First-principles data

IrCo₄ (C2/m) by PET-OMat-S (machine-learned potential) => formation energy 0.04 eV per atom